First-principles data

Calculations on La3Au2Ga2 [C2/m] with r²SCAN+SOC (remark: doubtful: it includes the strain energy of another functional's geometry) yield an energy of formation of -0.79 eV/atom.